Task: estimate the r2SCAN+rVV10 result for GaSn2Bi (P4/mmm).
Answer: states at the Fermi level per eV per atom of its element (Ga 4s) 0.11, states at the Fermi level per eV per atom of its element (Ga 4p) 0.20, states at the Fermi level per eV per atom of its element (Sn 5s) 0.065, states at the Fermi level per eV per atom of its element (Sn 5p) 0.35, states at the Fermi level per eV per atom of its element (Bi 6s) 0.032 and states at the Fermi level per eV per atom of its element (Bi 6p) 0.45

Q: What does r²SCAN give for Y5Sn3S (yttrium tin sulfide) (No. 193)?
A: The states at the Fermi level per eV per atom of its element (Y 4d) is 0.74, the states at the Fermi level per eV per atom of its element (Sn 5s) is 0.005, the states at the Fermi level per eV per atom of its element (Sn 5p) is 0.057 and the states at the Fermi level per eV per atom of its element (S 3p) is 0.042.

Task: estimate the r²SCAN result for CoZnGa intermetallic (No. 47).
Answer: states at the Fermi level per eV per atom of its element (Co 3d) 0.46, states at the Fermi level per eV per atom of its element (Zn 3d) 0.015, states at the Fermi level per eV per atom of its element (Ga 4s) 0.008 and states at the Fermi level per eV per atom of its element (Ga 4p) 0.12

Task: estimate the r²SCAN result for Tm2Re3Si5 (thulium rhenium silicide) (No. 128).
Answer: states at the Fermi level per eV per atom of its element (Tm 5d) 0.35, states at the Fermi level per eV per atom of its element (Re 5d) 0.64 and states at the Fermi level per eV per atom of its element (Si 3p) 0.14

Task: estimate the r²SCAN result for La2IrB10 (lanthanum iridium boride) (No. 55).
Answer: states at the Fermi level per eV per atom of its element (La 5d) 0.35, states at the Fermi level per eV per atom of its element (La 4f) 0.082, states at the Fermi level per eV per atom of its element (Ir 5d) 0.29 and states at the Fermi level per eV per atom of its element (B 2p) 0.081

Q: What does r²SCAN give for MgGa4Al3 (Pmma)?
A: The states at the Fermi level per eV per atom of its element (Ga 4s) is 0.12, the states at the Fermi level per eV per atom of its element (Ga 4p) is 0.26 and the states at the Fermi level per eV per atom of its element (Al 3p) is 0.22.

Q: What does r²SCAN give for Ba8RhAg6 intermetallic (No. 148)?
A: The states at the Fermi level per eV per atom of its element (Ba 5d) is 0.77, the states at the Fermi level per eV per atom of its element (Rh 4d) is 0.15 and the states at the Fermi level per eV per atom of its element (Ag 4d) is 0.021.

Q: What does r²SCAN give for Y3MnGa3Ge2 (P-62m)?
A: The states at the Fermi level per eV per atom of its element (Y 4d) is 0.58, the states at the Fermi level per eV per atom of its element (Mn 3d) is 0.98, the states at the Fermi level per eV per atom of its element (Ga 4s) is 0.032, the states at the Fermi level per eV per atom of its element (Ga 4p) is 0.15, the states at the Fermi level per eV per atom of its element (Ge 4s) is 0.017 and the states at the Fermi level per eV per atom of its element (Ge 4p) is 0.17.

Task: estimate the r²SCAN result for Pd5CdP (P4/mmm).
Answer: states at the Fermi level per eV per atom of its element (Pd 4d) 0.20, states at the Fermi level per eV per atom of its element (Cd 4d) 0.017 and states at the Fermi level per eV per atom of its element (P 3p) 0.39

Q: What does r2SCAN+rVV10 give for Mn2CrVTe6 (R3)?
A: The states at the Fermi level per eV per atom of its element (Mn 3d) is 0.11, the states at the Fermi level per eV per atom of its element (Cr 3d) is 0.15, the states at the Fermi level per eV per atom of its element (V 3d) is 0.83, the states at the Fermi level per eV per atom of its element (Te 5s) is 0.013 and the states at the Fermi level per eV per atom of its element (Te 5p) is 0.28.

Task: estimate the r²SCAN result for Y3Mg3PtAl2 (P-62m).
Answer: states at the Fermi level per eV per atom of its element (Y 4d) 1.00, states at the Fermi level per eV per atom of its element (Pt 5d) 0.15 and states at the Fermi level per eV per atom of its element (Al 3p) 0.62

Task: estimate the r²SCAN result for PdAuSe4 (palladium gold selenide) (No. 12).
Answer: states at the Fermi level per eV per atom of its element (Pd 4d) 0.29, states at the Fermi level per eV per atom of its element (Au 5d) 0.15 and states at the Fermi level per eV per atom of its element (Se 4p) 0.37

Task: estimate the r²SCAN result for Zr2IrCu (Pmc21).
Answer: states at the Fermi level per eV per atom of its element (Zr 4d) 0.87, states at the Fermi level per eV per atom of its element (Ir 5d) 0.21 and states at the Fermi level per eV per atom of its element (Cu 3d) 0.091

Q: What does r2SCAN+rVV10 give for Sr4GaAs4 (P42/nmc)?
A: The states at the Fermi level per eV per atom of its element (Sr 4d) is 0.17, the states at the Fermi level per eV per atom of its element (Ga 4s) is 0.001, the states at the Fermi level per eV per atom of its element (Ga 4p) is 0.006, the states at the Fermi level per eV per atom of its element (As 4s) is 0.005 and the states at the Fermi level per eV per atom of its element (As 4p) is 0.98.

Q: What does r²SCAN give for Pt6AgZn10 intermetallic (No. 162)?
A: The states at the Fermi level per eV per atom of its element (Pt 5d) is 0.23, the states at the Fermi level per eV per atom of its element (Ag 4d) is 0.052 and the states at the Fermi level per eV per atom of its element (Zn 3d) is 0.010.

Task: estimate the r²SCAN result for Mg2FeRh3 intermetallic (No. 123).
Answer: states at the Fermi level per eV per atom of its element (Fe 3d) 0.13 and states at the Fermi level per eV per atom of its element (Rh 4d) 0.30

Task: estimate the r²SCAN result for Sr2Al3Ge4 (strontium aluminum germanide) (No. 64).
Answer: states at the Fermi level per eV per atom of its element (Sr 4d) 0.20, states at the Fermi level per eV per atom of its element (Al 3p) 0.087, states at the Fermi level per eV per atom of its element (Ge 4s) 0.035 and states at the Fermi level per eV per atom of its element (Ge 4p) 0.47

Q: What does r2SCAN+rVV10 give for Np2AuSb4 (neptunium gold antimonide) (No. 115)?
A: The states at the Fermi level per eV per atom of its element (Np 6d) is 0.30, the states at the Fermi level per eV per atom of its element (Np 5f) is 0.72, the states at the Fermi level per eV per atom of its element (Au 5d) is 0.12, the states at the Fermi level per eV per atom of its element (Sb 5s) is 0.023 and the states at the Fermi level per eV per atom of its element (Sb 5p) is 0.44.

Task: estimate the r²SCAN result for Y3Ir4Sn4 (Immm).
Answer: states at the Fermi level per eV per atom of its element (Y 4d) 0.55, states at the Fermi level per eV per atom of its element (Ir 5d) 0.49, states at the Fermi level per eV per atom of its element (Sn 5s) 0.026 and states at the Fermi level per eV per atom of its element (Sn 5p) 0.39

Task: estimate the r²SCAN result for Ca5Mg4In4 intermetallic (No. 87).
Answer: states at the Fermi level per eV per atom of its element (Ca 3d) 0.46, states at the Fermi level per eV per atom of its element (In 5s) 0.016 and states at the Fermi level per eV per atom of its element (In 5p) 1.01

Q: What does r²SCAN give for Y2CrAlC (yttrium chromium aluminum carbide) (No. 123)?
A: The states at the Fermi level per eV per atom of its element (Y 4d) is 0.43, the states at the Fermi level per eV per atom of its element (Cr 3d) is 0.37, the states at the Fermi level per eV per atom of its element (Al 3p) is 0.24 and the states at the Fermi level per eV per atom of its element (C 2p) is 0.10.

Task: estimate the r²SCAN result for Hf4NiSi (I422).
Answer: states at the Fermi level per eV per atom of its element (Hf 5d) 1.11, states at the Fermi level per eV per atom of its element (Ni 3d) 0.56 and states at the Fermi level per eV per atom of its element (Si 3p) 0.24

Q: What does r²SCAN give for MgAu3In5 intermetallic (No. 15)?
A: The states at the Fermi level per eV per atom of its element (Au 5d) is 0.062, the states at the Fermi level per eV per atom of its element (In 5s) is 0.076 and the states at the Fermi level per eV per atom of its element (In 5p) is 0.38.

Q: What does r²SCAN give for Cu4Au3Zn4 (Immm)?
A: The states at the Fermi level per eV per atom of its element (Cu 3d) is 0.075, the states at the Fermi level per eV per atom of its element (Au 5d) is 0.064 and the states at the Fermi level per eV per atom of its element (Zn 3d) is 0.007.

Task: estimate the r²SCAN result for Sc2HfAs2 (scandium hafnium arsenide) (No. 127).
Answer: states at the Fermi level per eV per atom of its element (Sc 3d) 0.55, states at the Fermi level per eV per atom of its element (Hf 5d) 0.89, states at the Fermi level per eV per atom of its element (As 4s) 0.005 and states at the Fermi level per eV per atom of its element (As 4p) 0.057

Q: What does r2SCAN+rVV10 give for La4RhTe2Se (No. 10)?
A: The states at the Fermi level per eV per atom of its element (La 5d) is 1.02, the states at the Fermi level per eV per atom of its element (La 4f) is 0.10, the states at the Fermi level per eV per atom of its element (Rh 4d) is 0.26, the states at the Fermi level per eV per atom of its element (Te 5s) is 0.008, the states at the Fermi level per eV per atom of its element (Te 5p) is 0.087 and the states at the Fermi level per eV per atom of its element (Se 4p) is 0.059.

Q: What does r²SCAN give for CaPd4In intermetallic (No. 216)?
A: The states at the Fermi level per eV per atom of its element (Ca 3d) is 0.12, the states at the Fermi level per eV per atom of its element (Pd 4d) is 0.47, the states at the Fermi level per eV per atom of its element (In 5s) is 0.082 and the states at the Fermi level per eV per atom of its element (In 5p) is 0.23.

Q: What does r2SCAN+rVV10 give for Ag7Te5 (silver telluride) (No. 12)?
A: The states at the Fermi level per eV per atom of its element (Ag 4d) is 0.13, the states at the Fermi level per eV per atom of its element (Te 5s) is 0.009 and the states at the Fermi level per eV per atom of its element (Te 5p) is 0.76.

Q: What does r²SCAN give for Mg3Ni2Ga intermetallic (No. 227)?
A: The states at the Fermi level per eV per atom of its element (Ni 3d) is 0.57, the states at the Fermi level per eV per atom of its element (Ga 4s) is 0.071 and the states at the Fermi level per eV per atom of its element (Ga 4p) is 0.42.

Task: estimate the r2SCAN+rVV10 result for SrSb2 (strontium antimonide) (No. 62).
Answer: states at the Fermi level per eV per atom of its element (Sr 4d) 0.11, states at the Fermi level per eV per atom of its element (Sb 5s) 0.011 and states at the Fermi level per eV per atom of its element (Sb 5p) 0.12

Q: What does r²SCAN give for MoRu7 intermetallic (No. 187)?
A: The states at the Fermi level per eV per atom of its element (Mo 4d) is 0.36 and the states at the Fermi level per eV per atom of its element (Ru 4d) is 0.73.

Task: estimate the r²SCAN result for Ir2In2Ga intermetallic (No. 72).
Answer: states at the Fermi level per eV per atom of its element (Ir 5d) 0.54, states at the Fermi level per eV per atom of its element (In 5s) 0.034, states at the Fermi level per eV per atom of its element (In 5p) 0.19, states at the Fermi level per eV per atom of its element (Ga 4s) 0.030 and states at the Fermi level per eV per atom of its element (Ga 4p) 0.16